When HfRb2S2Te [Cmcm, orthorhombic] is calculated with r2SCAN+rVV10, the V/N is 32.5 Å^3/atom.

We ran r2SCAN+rVV10 on Ba2CaSb2 [Ibam, orthorhombic] and found that its energy separation between the two highest valence bands is 0.33 eV.